Crystal  Symmetry  Case  Method  Remark  Result
bare Pt(111)  -  reaction F* + SiMe3* → SiMe3F (ligand's removal by a reducing agent's fragment; following SiMe3F → SiMe3* + F*; the grafted Si is bonded to one Pt of the surface), 1.07 nm² cell  r2SCAN+rVV10  not checked against measurements; its electronic state is in doubt  ΔE‡ 0.49 eV; E_a,rev (from adsorbed products) 1.33 eV; overall energy barrier including desorption (largest rise from any state to a later one) 0.60 eV
diniobium nitride  P-31m  V_N–O complex, the lowest of the inequivalent N sites, O next to 6 Nb, including the vacancy's formation, O taken from O2 gas, removed N referred to the pure element  RPBE on rescaled r2SCAN geometries  not checked against measurements  dissolution energy neglecting zero-point vibrations -0.60 eV; solution energy E_sol with r²SCAN ZPE -0.56 eV
InAl3As4  P-43m  substitutional Cu impurity at the In site, an ordered alloy  HSE06  this method missed its lab check on levels  zero-phonon transition energy for electron capture by the q = -1 defect 1.18 eV; d_FC (electron capture, initial charge state -1) 0.19 eV; ⟨ħω⟩ (e⁻ capture, initial q = -1) 29 meV; lower bound on the Huang–Rhys factor S for electron capture in charge state -1 6.5; configuration-coordinate crossing-point barrier for electron capture by the -1 charge state 1.29 eV; luminescence band maximum for radiative capture of an electron by the defect with charge -1 0.99 eV
Bi at an W site in a-W39Si23N38  -  mean over sites  r2SCAN  not checked against measurements; a learned potential made the glass  E_sub (vs. bulk Bi and bulk W) 2.80 eV
clean (0001)-oriented β-Si3N4 surface  -  etch step *Si + *NH2 + HBr(g) → *Si-Br + NH3(g) (HBr turning NH2 into NH3; once the site has reacted with 2 HBr), 1.50 nm² cell  r2SCAN+rVV10  the surface is metastable, as it has a lower form  HOMO level of the slab before the etch step (E_vac = 0) -6.04 eV; slab conduction band minimum (CBM) including surface states, relative to vacuum, before reaction -3.45 eV; Δμ_⊥ per cell (initial surface → TS, outward positive) 0.25 e Å; net charge on the reacting N atom at the transition state from Hirshfeld population analysis -0.28 e
zinc-blende indium(III) phosphide  F-43m  H interstitial defect paired with a substitutional Si impurity at the In site, charge 0, C3v symmetry, local vibrational mode: the 3rd highest of 7, 2-fold degenerate  PBEsol at r2SCAN's lattice  -  ω_harm (64-site cell, 1 k-point) 417 cm⁻¹
HfSiO4  I41/amd  B on Si's site next to B on Si's site, charge -1, spin 1/2, about C1 symmetry, nucleus: O with 1 B at 1.44 Å and 2 Hf at 2.13 to 2.21 Å, 2.48 Å from the atom with the most spin  r2SCAN on HSE06 geometries  this charge is never the stable one; in a test radical the isotropic part was over 25% off the all-electron value  ¹⁷O isotropic hyperfine coupling constant -8.57 MHz; ¹⁷O dipolar hyperfine coupling T (A∥ = a_iso + 2T) -13.2 MHz
CCHCHCHC* → CCHCHCC* + H* on Al-precovered Al/Co-terminated CoAl(110) (13.2 Al/nm²)  -  0.91 nm² cell  harmonic transition-state theory on rev-vdW-DF2  this method missed its lab check on clean surfaces' barriers; the surface itself rearranges  log10(k_f/s⁻¹) at 200 °C 0.3; log10(k_f/s⁻¹) at 300 °C 2.5; log10(k_f/s⁻¹) at 400 °C 4.2; log10 k_b (s⁻¹ per site, unit coverages) at 300 °C 3.9
(0001) LaF3  -  ligand transfer F* + Zn(CH3)2 → CH3* + ZnF(CH3), which hands CH3 to a top La atom (originally bonded to 9 F), 1.33 nm² cell  transition-state theory on HSE06-D3(BJ)//r2SCAN+rVV10  r2SCAN+rVV10 missed its lab check on barriers; a lower path may exist; the products lie above the transition state  log10 of the rate per empty site in s⁻¹ for gas-phase reactant at 1 Torr crossing the barrier at 150 °C -13.1; log10 of the rate per empty site in s⁻¹ for gas-phase reactant at 1 Torr crossing the barrier at 250 °C -10.3; log10 of the rate per empty site in s⁻¹ for gas-phase reactant at 1 Torr crossing the barrier at 350 °C -8.4; log10 of the unimolecular rate constant in s⁻¹ at 150 °C, adsorbed state to transition state -9.4; log10 of the unimolecular rate constant in s⁻¹ at 250 °C, adsorbed state to transition state -5.1; log10 of the unimolecular rate constant in s⁻¹ at 350 °C, adsorbed state to transition state -2.1
boron substituting for silicon with added hydrogen close to the interface between Si4O5N2 and Si(001)  -  1.1 Å into the Si from interface 1  r2SCAN  one site in one model; one charge is only metastable; the same calculation in HSE06 missed its lab check  thermodynamic transition level ε(+2/0) relative to the Si valence band maximum -0.52 eV
InGaZnO4 in a low-density amorphous state at 4.75 g/cm³  -  O atom (bonded to 2 In, 1 Ga and 1 Zn; 3.27 Å from the defect) at an O vacancy (charge 0; the missing O was bonded to 2 In and 1 Ga; nearest metals In at 1.5 Å, Ga at 1.7 Å, Zn at 2.5 Å, In at 2.7 Å and Ga at 3.0 Å)  LAK on r2SCAN geometries  such values missed their lab check; a learned potential made the glass; includes a lasting rearrangement of the glass  ¹⁷O quadrupolar coupling constant C_Q 3.97 MHz
rutile TiO2 with 1 La for Ti and 1 interstitial Li in 16 formula units  -  lowest arrangement found, stress-free, space group P1, the ideal rutile cell's axes a ≤ b  PBEsol  the same calculation in r2SCAN+rVV10 missed its lab check; the rutile cell is partly reconstructed; the rutile cell can't hold a distortion that may lower it; the cell is polar, so this may be a frozen ferroelectric's response; undoped rutile TiO2 comes out much too soft  polar soft-mode frequency ω_SM along a 24 cm⁻¹; ω_soft (E ∥ b) 24 cm⁻¹; polar soft-mode frequency ω_SM along c 24 cm⁻¹; soft-mode fraction of the ionic dielectric constant along a 0.76; relative contribution of the soft mode to the lattice dielectric constant along b 0.52; soft-mode share of the c-axis lattice permittivity 0.48
SiH3SiH2SiH2/C54-TiSi2(111) (Si termination, N(CH3)2 precoverage 3.7 nm⁻²)  -  1.36 nm² cell  rev-vdW-DF2  the layer rearranges into a higher form than its reference, and a lower one may exist; an adsorbed state may be short-lived  net charge of the adsorbed species by Bader analysis -0.38 e; work-function difference between the surface with and without the adsorbate 0.60 eV; wavenumber of the stiffest harmonic adsorbate mode 2142 cm⁻¹
SiO2/GaN stack with interfaces on the polar GaN faces  -  O atom (bonded to 1 Si at 1.61 Å and 1 Ga at 1.83 Å with an angle of 155°; 3.0 Å from the defect's centre; 1.0 Å into the amorphous SiO2 from the interface at the Ga face (0001) of GaN) at a Ga dangling bond (backed by three N) with added Cl (charge 0; 0.1 Å into the amorphous SiO2 from the interface at the Ga face (0001) of GaN) in a stack  HSE06 ΔSCF  atoms' shifts narrowly missed their lab check; one small model of the interface  defect-induced shift in the O 1s binding energy of the same atom -0.04 eV
the gas-phase dissociative ionization e⁻ + InF3(NCMe) → InF3⁺ + MeCN + 2 e⁻  -  NCMe: acetonitrile  CCSD(T)//ωB97X-D3(BJ)  not checked against measurements  thermodynamic energy threshold E_thr at 0 K 14.38 eV
copper (111) (clean starting surface, added oxygen coverage 6.1 nm⁻²)  -  recoil ejection of Cu from the surface, kick along the outward normal to the Cu atom, which has 9 Cu-Cu and 1 Cu-O bonds to the surface and lies 1.13 Å below the highest atom, 0.66 nm² cell at 0 K, one trajectory after a recoil of 7.139 eV  r2SCAN molecular dynamics  -  sphere-integrated magnetic moment on the Cu after 98.34 fs 0.00 μ_B; sphere-integrated magnetic moment on the Cu after 122.34 fs 0.00 μ_B; sphere-integrated magnetic moment on the Cu after 158.34 fs 0.35 μ_B
(100) silicon with a 2×1 dimer reconstruction and every dimer atom singly H-terminated  -  etch step (*Si)2(*SiH)Si• + CH2F2(g) → (*Si)2(*SiH)SiF + CH2F(g) (the dangling bond taking F from CH2F2), 1.18 nm² cell  r2SCAN+rVV10  this method missed its lab check on barriers; semilocal DFT tends to lower or remove radicals' barriers  energy barrier from the adsorbed reactants to the transition state 0.98 eV; transition state energy E_TS referenced to the free reactants 0.77 eV; E_a,rev (from adsorbed products) 1.67 eV; overall energy barrier (largest increase from any state to a subsequent one, including desorption) 0.98 eV
vitreous Hf2Si2O5N2  -  reaction Si-N + HBr → Si-Br + H-N of one molecule with one Si-N bond, at one 1.72 Å bond picked as typical, with the attacked Si bonded to 2 O and 2 N, and the leaving N to 3 Si at angles of 109° and 128° to the bond, in the product  r2SCAN+rVV10  a learned potential made the glass; other bonds change too; the molecule splits at another bond first; the attacked bond doesn't fully break  interatomic distance from the attacked Si center to the leaving-group N 1.88 Å; d(Si–Br) between the attacked atom and the Br from the molecule 2.48 Å; Br–H distance (Br from the molecule, H the transferred atom) 3.79 Å; distance between the leaving N and the transferred H 1.05 Å
Ta(NtBu)(NEt2)3 adsorbed on Ge(100)-(2×1), with one OH and one H on each dimer, and every OH on the same side of the row  -  coverage 0.39 per nm², reacted: TaC16H40N4 (with H from the surface, on O)  r2SCAN+rVV10  not checked against measurements; other products may be lower  E_ads for reactive adsorption from the gas phase (negative if exothermic) -1.88 eV
GaN(0001) with 75 % F coverage relative to top-layer Ga  -  ligand transfer F* + TiCl4 → Cl* + TiFCl3, which hands Cl to a top Ga atom (originally bonded to 3 N and 3 F), 1.40 nm² cell  rev-vdW-DF2//r2SCAN+rVV10  not checked against measurements; the polar slab has an unscreened field  energy of reaction from isolated reactants to desorbed products, with the surface in its most stable structure found -0.67 eV
product complex of the gas-phase ligand exchange PtF6 + SiH3N(CH3)2 → Pt(N(CH3)2)F5 + SiH3F  -  triplet  r2SCAN-D4//ωB97X-D3(BJ)  not checked against measurements; strong spin-orbit coupling is left out  H(298 K) − ΣH(free reactants, 298 K) -354.5 kJ mol⁻¹
α-cristobalite SiO2(101) with 4.9 single silanols per nm²  -  reaction O-Si(SiCl3)Cl2* + tBuOH → O-Si(SiCl3)Cl(OtBu)* + HCl (co-reactant's ligand exchange; following O-H* + Si2Cl6 → O-Si(SiCl3)Cl2* + HCl; the grafted Si is bonded to one O of the surface; SiCl3 = trichlorosilyl), 1.63 nm² cell  HSE06-D3(BJ)//r2SCAN+rVV10 with a ωB97M-V cluster correction  not checked against measurements  reactant E_ad (negative for exothermic adsorption) -0.86 eV; E_rxn (non-interacting reactants to non-interacting products) -0.36 eV; relative energy of the adsorbed product state before desorption (separated reactants = 0) -0.80 eV; gaseous product desorption energy 0.44 eV
indium gallium oxide (amorphous, 1 In per 1 Ga)  -  O atom (bonded to 2 In and 1 Ga at 1.84 to 2.29 Å), defect-free, quenched sample 5  r2SCAN with semicore states  such values missed their lab check; a learned potential made the glass  ¹⁷O quadrupolar coupling constant C_Q 4.95 MHz
gaseous ZrCl4(OH2)  -  name: aquatetrachlorozirconium  G0W0@ωB97X-D3(BJ)//ωB97X-D3(BJ)  not checked against measurements  binding energy of occupied level 7, counted from the highest, with levels of like energy grouped 13.1 eV; binding energy of occupied level 8, counted from the highest, with levels of like energy grouped 13.4 eV; binding energy of occupied level 9, counted from the highest, with levels of like energy grouped 15.1 eV; binding energy of occupied level 10, counted from the highest, with levels of like energy grouped 17.4 eV; binding energy of occupied level 11, counted from the highest, with levels of like energy grouped 21.1 eV; binding energy of occupied level 12, counted from the highest, with levels of like energy grouped 24.4 eV